Crystal	Space group	System	Theory	Remark	Result
clean (0001) surface of ruthenium	-	full inhibitor layer of butyltrihydroxysilane (bound by Si(nBu)(OH)3 → SiC4H11O3* + ½ H2), surface cell area 1.57 nm², 5.1 molecules nm⁻²	r2SCAN+rVV10	-	diameter of the largest gap after removing the most weakly bound molecule 1.7 Å
Al at the Σ3 (111)[1-10] symmetric tilt grain boundary (coherent twin) in fcc Cu	-	substituting for Cu, 1.51 solute atoms per nm²	LAK + Landauer transport	the same calculation in r2SCAN missed its lab check on pure metals' clean boundaries; the solute hardly binds there; the solute's site lies off the boundary plane; may not be converged	solute-induced increase in specific grain boundary resistance 0.0129 fΩ m²; resistance-area product 0.0386 fΩ m²; ⟨R⟩, average electron reflection probability 4.13 %; G/A (Landauer) 1.069 ×10¹⁵ S/m²
additional aluminum atom in an amorphous Si-rich SiN:H matrix with 13 atomic percent hydrogen	-	in charge state +1, mean value across supercells	r2SCAN	not checked against measurements; the glass is a bond-switching model	barrier to diffuse 10 Å from its lowest-energy site 3.45 eV
monoclinic HfZrO$_{4}$	P2$_{1}$, no. 4	W$_{Zr}$ center, ordered alloy	r2SCAN with HSE06 band edges	such peaks were too low in GaN	peak photon energy emitted if hole capture by the +1 charge state is radiative 2.16 eV
a rearranged form of fluorinated rutile TiO2(110), with terminal F and bridging F, after adsorbing 3.5 HF per nm²	-	1.15 nm² cell	r2SCAN+rVV10	a rebuilt layer, which a real surface needn't reach; sensitive to the slab's thickness	⟨q$_{Bader}$⟩ before modification, lifted surface O bonded to 3 added H -1.03 e; mean Bader charge after the modification, lifted surface O bonded to 3 H of the added atoms -1.21 e
amorphous mixed oxide of indium, gallium and zinc in the atomic proportions 2:1:2	-	O atom (bonded to 3 In and 1 Zn; 3.11 Å from the defect) at interstitial H (charge +1; as a hydroxyl; nearest metals In at 2.6 Å, Zn at 2.7 Å, In at 2.7 Å, In at 2.7 Å and In at 2.8 Å)	HSE06 on r2SCAN geometries	such values missed their lab check; a learned potential made the glass	¹⁷O quadrupolar coupling constant C_Q -0.93 MHz
hydrogen-passivated (2×1) reconstruction of the silicon (001) surface, outside the reaction site	-	reaction Si2H6(g) → SiH3* + SiH3* (dissociative adsorption) at neighbouring atoms of two dimers in one row (bare Ge and bare Ge), surface cell area 2.36 nm²	transition-state theory on rev-vdW-DF2//r2SCAN+rVV10	r2SCAN+rVV10 missed its lab check on barriers	log10 k$_{ads}$→TS (k in s⁻¹) at 800 °C 10.3; log10 k$_{ads}$→TS (k in s⁻¹) at 1000 °C 10.4
non-crystalline Si$_{4}$O$_{5}$N$_{2}$	-	one Kr atom, site of lowest insertion energy in one supercell, nearest atom of the unperturbed glass 3.15 Å from its center, tightest contact Kr–O 3.20 Å	r2SCAN+rVV10	not checked against measurements; a learned potential made the glass	E(host + dissolved gas) − E(host) − E(free gas) -0.28 eV; ΔZPE of dissolution 0.01 eV
Ta(NH$_{3}$)Br$_{3}$* decomposition to TaBr$_{3}$* and NH$_{3}$* over the N-terminated (10$\bar{1}$1) facet of epsilon-TaN	-	-	RPBE//rev-vdW-DF2	-	reaction barrier measured from the adsorbed reactant 0.74 eV
bare TiN(100)	-	bis(ethylbenzene)molybdenum adsorbed on a full inhibitor layer of bis(dimethylamino)dimethylsilane (bound by SiMe2(NMe2)2 → SiC4H12N* + C2H6N*; 1.1 per nm²), less one molecule per cell,, 1.78 nm² cell	transition-state theory on r2SCAN+rVV10	not checked against measurements; a structure isn't fully relaxed; with estimated vibrations	Arrhenius E$_{a}$ for molecular desorption at 250 °C 0.90 eV; log₁₀ of the Arrhenius prefactor for desorption of the intact molecule, in s⁻¹, at 250 °C 18.7; log10 of the molecular desorption rate constant in s⁻¹ at 150 °C 7.9; log10 of the molecular desorption rate constant in s⁻¹ at 250 °C 10.0; log10 of the molecular desorption rate constant in s⁻¹ at 350 °C 11.4
orthorhombic Pca2₁ Hf$_{0.5}$Zr$_{0.5}$O$_{2}$	-	(111) film, +1% biaxial strain, Hf$_{16}$Zr$_{16}$O$_{64}$ SQS cell, single domain, axis 1 = long axis, axis 3 ∥ P (fluorite reference)	PBEsol	not checked against measurements	stiffness matrix element C44 84 GPa; stiffness matrix element C55 81 GPa; stiffness matrix element C66 121 GPa
the reaction RhCp(CO)2* → RhCp(CO)* + CO* on Rh(111)	-	-	RPBE//rev-vdW-DF2	this method puts whole depositions too far uphill	reaction energy with each species adsorbed separately -0.03 eV
Si-substituted ZrO$_{2}$ (monoclinic, P21/c) with a Si cation fraction of 12.5%	-	fully relaxed, single Zr$_{28}$Si$_{4}$O$_{64}$ SQS	HSE06	not checked against measurements; the monoclinic phase is strongly distorted; a more distorted form of the stress-free monoclinic phase is lower	mean electronic dielectric constant 4.37
3C-SiC	-	Ti$_{C}$ center	r2SCAN with HSE06 band edges	less sure for a partly filled d or f shell; a charge may not be stable; an unsure finite-size correction; this method missed its lab check	triple donor level (3+/2+) above E$_{v}$ 0.22 eV; triple donor level (3+/2+) below E$_{c}$ 2.01 eV
monoclinic β polymorph of Ga$_{2}$O$_{3}$ (C2/m) with Ga-site W doping (site fraction 8.33%, dopant density 3.2×10²¹/cm³)	-	neutral dopants periodically arranged on C$_{s}$ sites with 6-fold oxygen coordination, undoped lattice constants from r2SCAN, SOC omitted	HSE06 on r2SCAN geometries	not checked against measurements	M$_{tot}$ per dopant 3 μ_B; atom-resolved magnetic moment M(W) 2.34 μ_B; mag. moment on the atoms bonded to W 0.09 μ_B
an interstitial H2 molecule in amorphous Ga-Zn oxide (Ga:Zn = 1:5)	-	-	HSE06 (relaxed in HSE06)	a learned potential made the glass; not checked against measurements	standard deviation across sites adjoining voids of the lowest barrier height ΔE‡ for one-step conversion of H$_{2}$ to M–H plus hydroxyl (net charge 0) 0.22 eV; standard deviation across sites adjoining voids of the lowest barrier height ΔE‡ for one-step relocation of H$_{2}$ (net charge 0) 0.28 eV
gas-phase dissociative ionization e⁻ + GaMe2Ph → GaMePh + CH3⁺ + 2 e⁻	-	-	r2SCAN-D4//ωB97X-D3(BJ)	not checked against measurements	thermochemical threshold at 0 K 13.18 eV
gaseous Rh(iPr-amd)(CO)	-	name: carbonyl(N,N'-diisopropylacetamidinato)rhodium	binary-encounter-Bethe (BEB) theory on Hartree-Fock orbitals with an ωB97M-V threshold	not checked against measurements; Hartree-Fock's electronic state may differ from DFT's	electron-impact total ionization cross section (TICS) at 8 eV 0.206 Å²; electron-impact total ionization cross section (TICS) at 10 eV 0.796 Å²; electron-impact total ionization cross section (TICS) at 12 eV 1.77 Å²; electron-impact total ionization cross section (TICS) at 15 eV 4.33 Å²; electron-impact total ionization cross section (TICS) at 20 eV 10.8 Å²; electron-impact total ionization cross section (TICS) at 30 eV 21.0 Å²
wurtzite CoO(0001) with 5.7 bridging OH per nm² (a model of cobalt's native oxide)	-	reaction Ru(tmm)(CO)3 → Ru(tmm)(CO)2* + CO (Ru(tmm)(CO)3 = tricarbonyl(trimethylenemethane)ruthenium) at a full inhibitor layer of acetylacetone (enol) (bound by Hacac + OH* → C5H7O2* + H2O; 2.8 per nm²), less one molecule per cell,, 1.40 nm² cell, gas at 10 Pa	transition-state theory on r2SCAN+rVV10	not checked against measurements; from a constrained structure, not a true saddle; with estimated vibrations	log10 of the frequency factor for reaction of the adsorbed molecule in s⁻¹ at 250 °C 13.0; log k (base 10, k in s⁻¹) for the surface reaction from the adsorbed state at 250 °C -3.6
BF$_{3}$ adsorbed on the α-cristobalite SiO$_{2}$ (101) surface (4.9 single silanols nm⁻²)	-	molecularly adsorbed at 0.61 per nm²	HSE06-D3//r2SCAN+rVV10	the same calculation in r2SCAN+rVV10 missed its lab check	E$_{ads}$ (negative for stable adsorption) -0.63 eV
gaseous Ti(OEt)3⁺	-	singlet, cation of: triethoxotitanium	ωB97X-D3(BJ)	-	vibrational zero-point energy 5.803 eV
hydroxylated m-ZrO$_{2}$($\bar{1}$11) slab with 4.5 bridge-bonded OH per nm² of surface	-	O atom (in C2H3O2; bonded to C; accepting 2 H bonds from O) of reacted acetic acid (split into C2H3O2 (on Zr) and H (on O)), adsorbed at a surface density of 0.75 × 10¹⁴ per cm²	r2SCAN+rVV10	other products may be lower	O-C bond distance 1.25 Å; min. accepted H-bond length (H···A, donor O) 1.66 Å; height above the topmost non-hydrogen atom of the adsorbate-free surface 1.4 Å
tetragonal Hg$_{2}$Cd	I4/mmm, no. 139	r2SCAN-optimized geometry	PBEsol	the lattice has imaginary phonons at 295 K in one or more functionals	ρ₀λ product along a (constant mean free path approximation) 12.5 ×10⁻¹⁶ Ω m²; ρλ along the c axis at constant λ 9.20 ×10⁻¹⁶ Ω m²; ρλ product (constant mean free path, from the direction-averaged conductivity) 11.2 ×10⁻¹⁶ Ω m²
an isolated pair of neutral Mg and Al atoms	-	lowest electronic state found, spin-unrestricted	scalar-relativistic PBE0	unlike r2SCAN's	net number of unpaired electrons at 2 Å 1